With DFT (r2SCAN), we obtain for BeCdSe2 (space group Pna21) a bulk modulus divided by modulus of rigidity of 2.19, a longitudinal wave velocity of 4.43 km/s, a shear-wave speed c_s of 2.36 km/s, an average speed of sound of 2.64 km/s, a θ_Debye of 279 K and a κ_ph,min of 0.64 W m-1 K-1.
With DFT (r2SCAN), we obtain for Pt4La3As4 (space group Immm) an average interband contribution to Im(ε) in the 800–2500 nm range of 25.
With DFT (r2SCAN), we obtain for Zn20Fe2Zr (space group Fd-3m) a modulus of elasticity in shear of 53.1 GPa, a Young's modulus E of 136 GPa, a negative ratio of transverse to axial strain of 0.28, a theoretical density of 7.66 g/cm3, a bulk modulus (K) of 104 GPa and a universal anisotropy index A^U of 0.17.
Calculations on CoMn3W2 (space group R-3m) with DFT (r2SCAN) yield a θ_CW of -1570 K.
With r2SCAN+rVV10, we obtain for InAgBaSe3 (space group P21/m) an enthalpy of formation of -1.1 eV/atom.
With DFT (r2SCAN), we obtain for SrNi2Ir3 (space group P6/mmm) an average volume of strontium atoms by Bader partitioning of 15.9 Å^3, an average volume of nickel atoms by Bader partitioning of 11.7 Å^3 and an average volume of iridium atoms by Bader partitioning of 19.3 Å^3.
With r2SCAN+rVV10, we obtain for VCaRbS4 (space group P21/m) a Rb-site V_zz of 2.03 ×10²¹ V/m², an electric field gradient asymmetry η at the rubidium nucleus of 0.74, an abs(C_Q) for Rb of 6.56 MHz, a maximum rubidium nuclear quadrupole resonance (NQR) frequency of 3.57 MHz, a Ca-site V_zz of 2.04 ×10²¹ V/m² and an electric field gradient asymmetry η at the calcium nucleus of 0.47.
Calculations on MgMo4Rh5 (space group P4/mmm) with DFT (r2SCAN) yield a DOS(E_F) of 0.53 per eV per atom.
Calculations on MnLa2N4 (space group Pnma) with DFT (r2SCAN) yield a magnetization M of 0.1 μB/atom.
With DFT (r2SCAN), we obtain for Rh2Mg4Ca (space group P42/mnm) a real part ε_1 of the complex permittivity for 633 nm light of -9.9 and an Im(ε) at 633 nm of 17.
Calculations on ScBr3 (space group C2/m) with r2SCAN+rVV10 yield a 3d orbital population per Sc atom (occupied states) of 1.5, a 4p orbital population per Br atom (occupied states) of 5.4 and a mean energy of the filled bromine 4p states measured from the valence band edge of -1.55 eV.
With DFT (r2SCAN), we obtain for PdLi2H5 (space group Cmcm) an average volume of lithium atoms by Bader partitioning of 3.5 Å^3, an average volume of palladium atoms by Bader partitioning of 19.8 Å^3 and an average volume of hydrogen atoms by Bader partitioning of 9.1 Å^3.
With DFT (r2SCAN), we obtain for Ga2Sc4O (space group P21/m) an orbital-resolved DOS at E_F for Sc 3d (eV⁻¹ per Sc atom) of 0.38, an orbital-resolved DOS at E_F for Ga 4s (eV⁻¹ per Ga atom) of 0.008, an orbital-resolved DOS at E_F for Ga 4p (eV⁻¹ per Ga atom) of 0.19 and an orbital-resolved DOS at E_F for O 2p (eV⁻¹ per O atom) of 0.020.
Calculations on K6HBr3Cl2 (space group C2/m) with r2SCAN+rVV10 yield a 3p orbital population per Cl atom (occupied states) of 5.8 and a mean energy of the filled chlorine 3p states measured from the valence band edge of -2.38 eV.
Calculations on Ir3Ge2 (space group Cmcm) with DFT (r2SCAN) yield a lightness (L*) of 76, a CIELAB a* of 0.00, a color parameter b* of -1 and a CIELAB chroma C* of 1.
With DFT (r2SCAN), we obtain for Zn4Cu4Pd (space group I4/mmm) an imaginary part of the interband dielectric function at 0.5 eV of 45, an imaginary part of the interband dielectric function at 0.75 eV of 18, an imaginary part of the interband dielectric function at 1 eV of 8.4, an imaginary part of the interband dielectric function at 1.25 eV of 4.5, an imaginary part of the interband dielectric function at 1.5 eV of 3.5 and an imaginary part of the interband dielectric function at 2 eV of 3.7.
With r2SCAN+rVV10, we obtain for ScDy3Tl4S8 (space group R-3m) an effective mass of conduction electrons within the a–b plane of 1.1 m_e and a conduction-band effective mass along c of 0.75 m_e.
With r2SCAN+rVV10, we obtain for SnAg2SrSeS3 (space group P1) a minimum tin–sulfur bond distance d_min of 2.40 angstrom, a minimum silver–sulfur bond distance d_min of 2.46 angstrom, a minimum tin–selenium bond distance d_min of 2.52 angstrom and a minimum strontium–sulfur bond distance d_min of 3.19 angstrom.
With DFT (r2SCAN), we obtain for ZnAu2La (space group Pnma) a 3d orbital population per Zn atom (occupied states) of 10 and a band center ε_3d − E_F of occupied Zn states of -7.62 eV.
With hybrid DFT (HSE06), we obtain for CuCoP2O8 (space group P21/m) a calculated direct band gap of 1.37 eV.
Calculations on Hf4AuZn (space group P4/mmm) with DFT (r2SCAN) yield an electronic density of states N(E_F) with SO coupling of 0.55 per eV per atom.
With DFT (r2SCAN), we obtain for TiIn2O5 (space group Cmcm) an average volume of indium atoms by Bader partitioning of 12.4 Å^3, an average volume of titanium atoms by Bader partitioning of 7.3 Å^3 and an average volume of oxygen atoms by Bader partitioning of 14.9 Å^3.
Calculations on Au14CrMg (space group P4/mmm) with DFT (r2SCAN) yield a ħω_p of 6.24 eV, an rms Fermi velocity ⟨v_F²⟩^(1/2) of 8.97 ×10⁵ m/s, a ρλ of 12.1 ×10⁻¹⁶ Ω m², a lowest free-carrier plasma energy of 6.19 eV, a plasma frequency along the direction where it is highest of 6.33 eV and an electrical resistivity times electron mean free path (ρ·λ) for transport along the best axis of 11.4 ×10⁻¹⁶ Ω m².
Calculations on Hf2ZrC3 (space group P-3m1) with DFT (r2SCAN) yield an imaginary part of the interband dielectric function at 3 eV of 10 and an imaginary part of the interband dielectric function at 5 eV of 9.3.